Calculated properties

formula, space group, case, functional, remark, ΔE_sub [eV]
tetragonal CaAu6Si2, No. 123, "Pt dopant on an Au site (PtAu) (14-fold site), 1 in 24", r²SCAN+SOC, doubtful: it includes the strain energy of another functional's geometry, -0.19
trigonal Sn5Ge7, No. 143, "As dopant on a Ge site (AsGe) (next to 4 Sn), 1 in 21", DFT (PBEsol), -, 0.00
tetragonal LiAgGa2Se4, No. 82, "I dopant on a Se site (ISe), 1 in 20", hybrid DFT (HSE06), doubtful: it includes the strain energy of another functional's geometry, 2.01
monoclinic Sr2In3, No. 12, "Cd dopant on an In site (CdIn) (9-fold site), 1 in 18", DFT (PBEsol), -, 0.26
InAl2BP4, Pm, "Sn substituting for P (site 4 of 4), 1 in 16", DFT (r2SCAN), -, 0.98
tetragonal LiTl4F5, No. 87, "Cl dopant on a F site (ClF) (2-fold site), 1 in 15", DFT (PBEsol), -, 2.38
HfZr5N6, P-6m2, "Pb substituting for Zr (site 1 of 3), 1 in 20", hybrid DFT (HSE06), -, 7.52
cubic V6FeIr, No. 200, "Co dopant on a Fe site (Co_Fe), 1 in 4", DFT (PBEsol), -, -0.04
kagome-staircase nickel orthovanadate, -, "Bi dopant on a Ni site (Bi_Ni) (site 1 of 2), 1 in 6", rMS-RPBEl, doubtful: it includes the strain energy of another functional's geometry, 1.50
tetragonal Hf2Ge, No. 140, "Sc dopant on a Hf site (ScHf), 1 in 16", DFT (PBEsol), -, 0.22
orthorhombic SnGe2, No. 25, "In dopant on a Sn site (InSn) (site 2 of 4), 1 in 8", MACE-MPA-0 (machine-learned potential), -, 0.07
ilmenite-type LN, -, "Pd dopant on a Li site (PdLi), 1 in 8", hybrid DFT (HSE06), doubtful: it includes the strain energy of another functional's geometry, 4.59